Computed values

formula  symmetry  case  theory  total spin population on the C atoms [electrons]  total spin population on the Ru atoms [electrons]  total spin population on the Si atoms [electrons]
4H-CSi  P6₃mc  Ru_Si defect, 4H host, h site of the Si sublattice, -1 charge state, spin-1/2, near-Cs symmetry  DD-PBE0 on HSE06 geometries  0.31  0.42  0.27